We ran DFT (PBEsol) on a neutral Sn vacancy (site 4 of 6) in Sn3Ge3Si (Cm) (42-atom cell, from the pure elements) and found that its energy of formation is 1.3 eV.
We ran DFT (PBEsol) on Ga<sub>Si</sub> in Co<sub>3</sub>Si (I4/mcm, no. 140) (1 out of 8) and found that its substitution energy E<sub>sub</sub> is 1.4 eV.
When neutral Hf<sub>Pd</sub> in ScHfIrPd (F-43m, no. 216) (supercell of 32 atoms) is calculated with MS1, the density of electronic states g(E) within roughly 0.4 eV on either side of the Fermi level is 0.745 states/eV per atom.
We ran rev-vdW-DF2 on a two-dimensional crystal of ordered In<sub>0.5</sub>Ga<sub>0.5</sub>S<sub>0.5</sub>Se<sub>0.5</sub> (Cm, no. 8) (2L) (remark: doubtful) and found that its electron affinity is 4.2 eV.